{"compound": "β-Si3N4", "space_group": "P63/m", "system": "interstitial Ti, net spin 2 μB at charge 0 and 1 μB at charge -1, in a metastable form at charge 0", "method": "r2SCAN", "remark": "one charge is never the lowest (negative U); such values missed their lab check", "ΔE_rel at q = 0, initial geometry q = -1 [eV]": 0.99, "Huang–Rhys factor S for relaxation in charge state 0 from the geometry of charge state -1": 26, "effective harmonic phonon energy of the q = 0 potential energy curve in the 0/-1 configuration coordinate diagram [meV]": 32, "ΔE_rel at q = -1, initial geometry q = 0 [eV]": 0.80, "Huang–Rhys factor S for relaxation in charge state -1 from the geometry of charge state 0": 20, "effective harmonic phonon energy of the q = -1 potential energy curve in the 0/-1 configuration coordinate diagram [meV]": 32}
{"compound": "Fe + Kr system (two neutral atoms in free space)", "system": "lowest-energy electronic solution found, vs. two non-interacting atoms", "method": "scalar-relativistic ωB97M-V", "remark": "not checked against measurements", "interaction energy ΔE_int at 0.25 Å [eV]": 9663.6, "interaction energy ΔE_int at 0.3 Å [eV]": 6380.1, "interaction energy ΔE_int at 0.35 Å [eV]": 4281.7, "interaction energy ΔE_int at 0.4 Å [eV]": 2923.9, "interaction energy ΔE_int at 0.45 Å [eV]": 2076.0, "interaction energy ΔE_int at 0.5 Å [eV]": 1524.4}
{"compound": "CH₃C(CH₂)CH₃ transfer from adsorbed Ti(CH₃C(CH₂)CH₃)I3 to the Al-terminated Al₃Ti(110) surface to leave adsorbed TiI₃", "method": "r2SCAN+rVV10//rev-vdW-DF2", "remark": "this method puts whole depositions too far uphill; may include the slab's own magnetism", "reaction energy at infinite separation of the adsorbed species [eV]": -0.17}
{"compound": "quartz (silicon dioxide)", "space_group": "P3₂21", "system": "Cᵢ, charge 0, C1 symmetry, local vibrational mode: the highest of 2, mainly a stretch of O-C", "method": "r2SCAN", "fraction of the mode's kinetic energy localized on the defect's C atom": 0.56, "mode kinetic energy fraction on O at 1.23 Å from the defect's C": 0.44, "polar angle θ of the displacement relative to c (defect C) [°]": 78}
{"compound": "gas-phase dissociative ionization e⁻ + Ir(EtCp)(cod) → Ir(EtCp)⁺ + cod + 2 e⁻", "system": "cod: 1,5-cyclooctadiene", "method": "ωB97M-V//ωB97X-D3(BJ)", "remark": "not checked against measurements", "0 K thermochemical threshold energy [eV]": 11.39}
{"compound": "an O vacancy near the interface of amorphous Al2O3 on amorphous InGaZnO4", "system": "6.6 Å into the amorphous InGaZnO4 from interface 2", "method": "r2SCAN", "remark": "one site in one model; shallow levels aren't counted; a lower structure may be missing", "q for E_VBM ≤ EF ≤ E_CBM in a-InGaZnO₄ [e]": 2}
{"compound": "zinc-blende aluminum arsenide", "space_group": "F4̄3m", "system": "Mgᵢ", "method": "r2SCAN with HSE06 band edges", "remark": "a lower state may be missing; the guest may have taken a host atom's site", "(0/+2) thermodynamic transition level above the valence band edge [eV]": 1.75, "(0/+2) thermodynamic transition level below the conduction band edge [eV]": 0.34}
{"compound": "InGaZnO₄ (IGZO)", "space_group": "P2/m", "system": "Hg_{Ga}, cation-ordered structure, total magnetic moment 0 μB for q = +1 and 1 μB for q = 0", "method": "HISS", "remark": "a lower electronic state was found; such values missed their lab check", "photoluminescence linewidth at 0 K for recombination of a conduction-band electron with the defect in charge state +1 [eV]": 0.54}
{"compound": "rutile TiO₂ with 1 Gd_Ti and 1 H_i per 8-f.u. cell", "system": "stress-free P1 cell, most stable atomic arrangement found, axes from the ideal rutile unit cell (a ≤ b)", "method": "LDA", "remark": "the same calculation in PBEsol on the r2SCAN+rVV10 structure missed its lab check", "ε∞,aa": 6.38, "ε∞ along b": 6.37, "cc component of the high-frequency dielectric tensor ε∞": 7.15}
{"compound": "amorphous In-Ga-Zn oxide (In:Ga:Zn = 1:2:1)", "system": "12 O atoms (those within 4 Å of the defect) at an O vacancy (charge +2; the missing O was bonded to 2 Ga and 1 Zn; nearest metals Zn at 2.2 Å, Ga at 2.3 Å, Ga at 2.6 Å, Zn at 3.3 Å and Zn at 3.5 Å)", "method": "r2SCAN", "remark": "not checked against measurements; a learned potential made the glass; without the cell's charged background, about 0.2 eV higher per unit of positive charge", "mean initial-state chemical shift in O 1s binding energy with respect to the same sites in the defect-free host [eV]": 0.19}
{"compound": "hydroxylated monoclinic ZrO2(-111), with 4.5 bridging OH per nm²", "system": "Mo atom (bonded to 2 O and 2 Cl, and to 2 O of the surface) of intact adsorbed MoO2Cl2, coverage 0.75 per nm²", "method": "PBEsol ΔSCF on r2SCAN+rVV10 geometries", "remark": "its lab check passed, but had no case like this; its calibration, in a metal, may not carry over; a bond of the surface opens; less sure, as electrons probably drifted into a level that the hole pulls down; functionals disagree widely; less sure for a transition metal in a compound", "Mo 3d5/2 core-electron binding energy (CEBE) from the adsorbate-free substrate's vacuum level on a scale anchored to one measured line [eV]": 236.87}
{"compound": "fully oxygen-covered TiN(111), with the O adatoms extending the N sublattice and a third of them carrying H", "system": "O atom (in C5H14AlO; bonded to H, C and Al; donating an H bond to O) of reacted AlMe2(OiPr) (turned into C5H14AlO (with H from the slab, on O)), areal coverage of 1.08 per square nanometer", "method": "r2SCAN on r2SCAN+rVV10 geometries", "remark": "an idealized termination; other products may be lower", "Bader atomic charge q(O) in the electronic ground state [e]": -1.36}
{"compound": "gaseous GeCl3(OEt)", "method": "PBE0-D3(BJ)", "molecular dipole moment [D]": 1.93, "highest occupied molecular orbital (HOMO) energy [eV]": -8.81, "theoretical HOMO/LUMO gap, ΔEH-L [eV]": 6.96, "E_ZPVE [kJ mol⁻¹]": 197.0, "molar entropy under standard conditions of pressure, 298 K [J/(mol K)]": 424, "strongest infrared absorption peak, harmonic wavenumber [cm^-1]": 1090}
{"compound": "the gas-phase dissociative electron attachment e⁻ + CoOF2 → CoOF + F⁻", "method": "CCSD(T)//ωB97X-D3(BJ)", "remark": "not checked against measurements; some of this molecule's thresholds have a large triples correction", "0 K thermochemical threshold energy [eV]": -0.51}
{"compound": "polar orthorhombic (Pca21) ZrO2 with Y on 3.12% of the cation sites, Sc on 3.12% of the cation sites and compensating vacancies on 1.56% of the O sites", "system": "stress-free, one quasi-random Zr30YScO63 cell, uniform polarization reversal with oxygen crossing the cation planes, through Pbcm", "method": "r2SCAN", "remark": "not checked against measurements", "polarisation switching barrier [meV per formula unit]": 143.9, "energy difference between the reversed and initial states at fixed dopant positions [meV per formula unit]": 2.3, "spontaneous polarization Ps (half the switched charge along c) [μC/cm²]": 67.5}
{"compound": "aluminum at the Σ9 (221)[11̄0] symmetric tilt grain boundary in bcc molybdenum", "system": "on the Mo site under the strongest compression, 1 solute/0.89 nm²", "method": "r2SCAN", "remark": "this method missed its lab check", "ΔE_seg (bulk Mo substitutional reference, negative = exothermic segregation) [eV]": -0.60}